First-principles data

| compound | space group | system | method | ground-state Bader charge of Hf [e] | shift in the QTAIM atomic charge of Hf from its value in the defect-free crystal [e] |
|---|---|---|---|---|---|
| monoclinic HfO2 | P21/c | Bi dopant on a Hf site, charge +1, atom: Hf with 7 O at 2.04 to 2.28 Å, 3.5 Å from the defect | r²SCAN | 2.66 | 0.01 |